{"formula": "Mn₂Pt₄Cu₃", "sg": "C2/m, monoclinic", "xc": "r²SCAN", "density of states at the Fermi level with spin-orbit coupling [per eV per atom]": 0.36, "atomization energy per atom with SOC [eV atom⁻¹]": 4.70}
{"formula": "Ta₅NiRu₆", "sg": "Immm, orthorhombic", "xc": "r²SCAN", "density of states at the Fermi level with spin-orbit coupling [per eV per atom]": 0.50, "atomization energy per atom with SOC [eV atom⁻¹]": 6.93}
{"formula": "FeRh₁₅Ir₄", "sg": "P4/mmm, tetragonal", "xc": "r²SCAN", "density of states at the Fermi level with spin-orbit coupling [per eV per atom]": 1.04, "atomization energy per atom with SOC [eV atom⁻¹]": 5.48}
{"formula": "TmYb2(BO3)2", "sg": "C2/m", "xc": "r²SCAN", "remark": "4f levels left out", "density of states at the Fermi level with spin-orbit coupling [per eV per atom]": 0.56}